Simulation summary

We ran ωB97X-D3(BJ) on gaseous PCl2(hmds)⁻ (doublet, anion of: (bis(trimethylsilyl)amino)dichlorophosphine) and found that its Hirshfeld charge of the phosphorus atom is 0.18 e, its net charge on each Cl atom from Hirshfeld population analysis is -0.41 e, its Hirshfeld group charge of the hmds ligand is -0.36 e, its P Hirshfeld spin population is 0.73, its Hirshfeld spin density on each chlorine atom is 0.04 and its Hirshfeld spin population on the bis(trimethylsilyl)amido ligand is 0.18.